First-principles data

* Ba₂LaAg₅S₆ (space group C2/m): HSE calculated least direct gap 2.43 eV, calculated band gap with spin-orbit coupling 2.24 eV
* Ag₃AuS₂ (space group I4₁32): HSE calculated least direct gap 1.14 eV, calculated band gap with spin-orbit coupling 1.16 eV, calculated least direct gap with spin-orbit coupling 1.16 eV